Computed values

SnPb3Se4 [Cm] | vdW-DF2 (remark: doubtful: it includes the strain energy of another functional's geometry) | energy of mixing from SnSe and PbSe in the Pnma structure -2.645 meV/atom
half-Heusler TiPtGe [F-43m], Te substituting for Ge, 12.5% Te | DFT (PBEsol) (remark: doubtful: the moment doesn't fit the electron count, so bands are partly filled on this k-mesh) | net spin moment of the cell 0.859 μB | largest spin moment on one atom 0.097 μB
Sc2CrF8 [C2/m], (110) surface, 15.3 Å film | PBEsol+U (remark: doubtful: it includes the strain energy of another functional's geometry) | surface energy 0.65 J/m²
BeCu2SnS4 [C2] | MS2 | hole mass (harmonic mean over directions) 0.575 m_e
hexagonal Ti4AuAsN2 [#187], (11-20) surface plane, 6.1 Å thick layer | DFT (r2SCAN) | mean distance to the nearest neighbour 2.138 Å | distance between the film's outermost nuclei 5.591 Å | shortest distance between two atoms 1.918 Å
orthorhombic barium silicide, point defect W(Si) (site 2 of 3), 1 out of 16 | DFT (PBEsol) | net spin moment of the cell 0.092 μB | largest spin moment on one atom 0.065 μB
triclinic HSbS2 [#2], neutral point defect V(Sb), pure-element reservoirs, 32-atom supercell | HSE06+D3(BJ) (remark: doubtful: it includes the strain energy of another functional's geometry) | formation energy 2.91 eV
La12InSn3 [P4/mmm], As substituting for Sn (site 1 of 2), 1 in 6 | r²SCAN+rVV10 | substitution energy -0.35 eV
Ba4Cu4Co2O4Se3S [Amm2] | DFT (PBEsol) | density 6.720 g/cm³ | mean distance to the nearest neighbour 2.310 Å | lattice constant a 5.534 Å | lattice constant b 5.535 Å | lattice constant c 20.24 Å | mean distance from S to its 4 nearest neighbours 2.337 Å
rhombohedral Sr2TeBr2 [#166] | SevenNet-l3i5+D3(BJ) (machine-learned potential) (remark: without LO-TO splitting) | highest zone-center phonon frequency 147 cm⁻¹
rhombohedral Sc4Ir3Ag [#166], (11-20) surface plane, 11.4 Å thick layer | r²SCAN+SOC | density of states within about 0.2 eV of the Fermi level 0.536 states/eV per atom
Ge2Si10H3, sheet, with Br for the outermost H | TM | computed smallest direct gap 1.089 eV
tetragonal Rb4Cl3Br [#139], point defect Te(Cl) (site 1 of 2), 1 out of 15 | DD-r²SCANH | computed gap between filled and empty levels 3.700 eV | net spin moment of the cell 1 μB
monoclinic Ir3Rh3Al8 [#6] | PET-MAD-S 1.6 (machine-learned potential) | transverse speed of sound in a polycrystal 2.860 km/s | elastic Debye temperature 388.2 K
tetragonal HfCo4As2 [#136], (100) surface plane, 7.0 Å thick layer | hybrid DFT (HSE06) | computed band gap 0.00 eV
monoclinic SrZnSn2 [#11], (010) surface plane, 6.8 Å thick layer | BEEF-vdW | work function 4.11 eV
triclinic Y3NiAl3 [#2], neutral point defect V(Al) (next to 2 Al and 3 Ni), 28-atom simulation cell | TASK | density of states within about 0.4 eV of the Fermi level 0.641 states/eV per atom
triclinic Pd4CdGa [#1] | PET-OMat-S (machine-learned potential) | volume 16.1 Å³ per atom
NiAl2, (100) surface slab, film thickness ca. 8 Å, Miller indices {100} in the underlying tetragonal lattice, In substitution at the outermost Al positions | hybrid DFT (HSE06) | work function 4.35 eV
monoclinic Hf2NiSi2 [#12], (010) surface plane, 3.8 Å thick layer | hybrid DFT (HSE06) (remark: doubtful: it includes the strain energy of another functional's geometry) | surface energy 2.45 J/m²
Y2Pd2Ga [P4/mbm] | hybrid DFT (HSE06) (remark: doubtful) | density of states within about 0.2 eV of the Fermi level 0.344 states/eV per atom
TaSi3C4 [P3m1], N substituting for C (site 3 of 4), 1 in 16 | TPSS (remark: doubtful: the average over energy may be far from the value at the Fermi level itself, and can even change the other way) | density of states within about 0.4 eV of the Fermi level 0.325 states/eV per atom
tetragonal ZrIrPt2 [#123], neutral point defect V(Pt), pure-element reservoirs, 32-atom supercell | hybrid DFT (HSE06) (remark: doubtful: it includes the strain energy of another functional's geometry) | formation energy 2.87 eV
Zr8Bi [I4/mmm], (001) surface, 8.4 Å film | DFT (r2SCAN) | computed band gap 0.00 eV